formula; space group; system; functional; remark; result
Hf3Ta3Ti2; Pmma, #51; (2,2) superlattice; DFT (PBE); -; cell volume per atom 19.5 Å³ per atom
Ga3PAsSb; Cm; -; DFT (PBEsol); -; mean Ga–neighbor distance (4 nearest neighbors) 2.486 Å
ScInGaAlO6; R3; 1 + 1 superlattice; DFT (PBE); -; theoretical energy gap 3.18 eV
A-type Gd2O3; -; -; B3LYP+D3(BJ)-ATM; -; magnetic moment 2.80 μ_B/atom
AgCuNiSn; Pm, #6; (4,4) superlattice; DFT (PBE); -; density of states within about 0.4 eV of the Fermi energy 0.520 states/eV per atom
FeNiSeTe; P-6m2, #187; (2,2) superlattice; DFT (PBE); -; formation energy from the elements -0.07 eV/atom
InSbSeTe2; -; atomically thin sheet, double layer, interlayer rotation 180°, Te at the In top site; PBE+D3(BJ); -; "lattice constant a 4.181 Å; average nearest-neighbor distance ⟨dNN⟩ 2.931 Å; vertical height h between the lowest and highest atoms 16.48 Å; distance between the centres of the two layers 9.684 Å"
Br2Fe; -; atomically thin sheet, 2L, θ = 0°, Br aligned over a deeper Br atom; DFT (PBEsol); -; magnetic moment 1.33 μ_B/atom
CoTe2; -; sheet, two layers, turned 180°, Te over Co; DFT (PBEsol); -; WF 4.85 eV
MoSe4V; P-6m2, #187; -; DFT-LDA; -; maximum spin magnetic moment on a single atom 0.586 μB
ordered NbAs0.5P0.5; Imm2, #44; -; DFT (PBE); -; formation energy from the elements -0.85 eV/atom
ordered Zr0.5Ti0.5N; P-3m1, #164; (2,2) superlattice; DFT (PBE); -; cell volume per atom 10.9 Å³ per atom
LiS2Sc; P-6m2, #187; -; HSE06 hybrid DFT; -; theoretical energy gap 1.99 eV
CoFeNiPt; P4/mmm, #123; -; DFT (PBE); -; "density of states within about 0.4 eV of the Fermi energy 0.821 states/eV per atom; near-EF spin polarization -41.74 %; maximum spin magnetic moment on a single atom 2.877 μB"
ordered In0.5Ga0.5S; -; atomically thin sheet; PBE+D3(BJ); doubtful; VBM depth below vacuum 6.55 eV
Ti2SeS; Pmc21; 1 + 1 superlattice; DFT (PBEsol); -; cell volume per atom 15.8 Å³ per atom